clean Rh(111), surface Rh atom (bonded to 9 Rh, and to I and Ti of the adsorbate; 0.1 Å above the adsorbate-free surface's top heavy atom; one of 3 alike) beside reacted TiI4 (split into I3Ti (on Rh) and I (on Rh)), θ = 1.01 nm⁻²
functional: PBEsol ΔSCF on r²SCAN+rVV10 geometries
remark: its lab check passed, but had no case like this; other products may be lower
binding energy of the Rh 3d5/2 photoemission line (zero at the Fermi level, calibrated using one measured line): 306.94 eV
XPS chemical shift of Rh 3d5/2 from the substrate component: -0.27 eV